Calculated properties

With DFT-r2SCAN, we obtain for In<sub>5</sub>ScN<sub>6</sub> [R3, #146] a volume of 15.4 Å3/atom.
Calculations on YSc<sub>3</sub>AlInN<sub>6</sub> [Pmm2, #25] (uniaxial strain ε = -0.8% along [100]) with DFT-PBEsol yield a volume of 11.5 Å3/atom.
Calculations on Ta<sub>4</sub>Si<sub>3</sub>Ge [Pmmm, #47] with rev-vdW-DF2 yield a volume of 16.0 Å3/atom.
Calculations on InGaSSe [P3m1, #156] with r2SCAN+D4 yield a volume of 25.5 Å3/atom.
With DFT-r2SCAN, we obtain for In2GaAlSb4 [Cm] a volume of 32.1 Å3/atom.
Calculations on SnSi<sub>4</sub>C<sub>5</sub> [P3m1, #156] (-1.2% equibiaxial strain in (0001)) with GFN1-xTB (tight binding) yield a volume of 11.4 Å3/atom.
Calculations on Ni<sub>8</sub>Ge<sub>3</sub>Si<sub>5</sub> [Cm, #8] with DFT-PBEsol yield a volume of 12.3 Å3/atom.
With rev-vdW-DF2, we obtain for SnWS<sub>2</sub>Se<sub>2</sub> [P-6m2, #187] a volume of 21.8 Å3/atom.